DFT results

When a neutral Ga-site vacancy (V_{Ga}) in InAlGaN3 [Pmm2, no. 25] (24-atom host supercell) is calculated with HSE06@PBE, the calculated energy gap between occupied and unoccupied states is 0.576 eV, the total magnetic moment per cell is 3 μ_B and the maximum local spin moment is 0.284 μ_B.
We ran GGA-PBEsol on a substitutional As impurity at the Si site (As_{Si}) (next to 3 Ge and 1 Si) in GeSi2 [P3m1, no. 156] (1 in every 16 substituted) and found that its calculated energy gap between occupied and unoccupied states is 0.000 eV.
When In substituting for Sn (site 2 of 4) in SnGe [P3m1] (under +1% of biaxial strain in the (0001) plane, 6.25% In) is calculated with r²SCAN, the calculated energy gap between occupied and unoccupied states is 0.000 eV.
We ran r²SCAN on P substituting for S (next to 1 Ca and 3 Cd) in CdHgCa2S4 [P3m1] (25% P) (remark: doubtful: the moment doesn't fit the electron count, so bands are partly filled on this k-mesh) and found that its calculated energy gap between occupied and unoccupied states is 0.000 eV.